Calculated properties

| Formula | Case | Functional | Remark | Result |
|---|---|---|---|---|
| reaction Rh(cod)(Cp)* → Rh(Cp)* + cod* on Rh(100) | cod: 1,5-cyclooctadiene | RPBE//rev-vdW-DF2 | a much lower path may exist; DFT didn't follow the whole path | activation barrier from the adsorbed reactant 2.90 eV; energy of the transition state relative to the gas-phase reactant 2.63 eV |
| antimonselite (diantimony triselenide) | interstitial potassium | r²SCAN+rVV10 | - | distance from the K atom to its nearest neighbour, Se (charge +1) 3.01 Å |
| reaction Cu(Me-amd)* + H* → Cu* + HMe-amd* on Al/Cu-terminated η2-CuAl(001) (axes b < c < a) | HMe-amd: N,N'-dimethylacetamidine, Me-amd: N,N'-dimethylacetamidinate | harmonic transition-state theory on rev-vdW-DF2 | this method missed its lab check on barriers; the saddle is only one stage's, and another may be higher; DFT didn't follow the whole path | log10 of the forward rate constant in s⁻¹ (200 °C, per site at unit coverages) -3.3; log10 of the forward rate constant in s⁻¹ (300 °C, per site at unit coverages) -0.6; log10 of the forward rate constant in s⁻¹ (400 °C, per site at unit coverages) 1.3; log10 of the backward rate constant in s⁻¹ (300 °C, per site at unit coverages) 2.3 |
| Ti(CH3CH(CH3)O)4 adsorbed on Si-terminated C54-TiSi2(111) precovered with 7.7 CH3 per nm² | surface cell area 1.82 nm² | r²SCAN+rVV10//rev-vdW-DF2 | the same calculation in rev-vdW-DF2 missed its lab check on clean surfaces; the surface itself rearranges; an adsorbed state may be short-lived; the clean surface was searched harder than the layer; it binds differently on the clean surface | change in adsorption energy from the clean surface (positive if weaker) 1.20 eV |